DFT results

Within r2SCAN+D3(BJ), trigonal ordered WS$_{0.75}$Se$_{1.25}$ (No. 156) (+2.4% (0001) biaxial strain) is found to have a strain normal to the (0001) plane of -0.912 %. trigonal Hg1 I1 La1 O6 (No. 149) was studied in r2SCAN+D3(BJ), where its volume equals 14.8 Å³ per atom.